Simulation summary

According to HSE, an adatom of Cl on free-standing monolayer 1T-SnS2 (remark: one charge is never the lowest in HSE06 (negative U); such values missed their lab check) has a transition level above valence band (+1/0) of 1.75 eV, a transition level below conduction band (+1/0) of 0.77 eV, a transition level relative to the vacuum level (+1/0) of -5.69 eV, a transition level above valence band (0/-1) of 1.55 eV, a transition level below conduction band (0/-1) of 0.97 eV and a transition level relative to the vacuum level (0/-1) of -5.89 eV.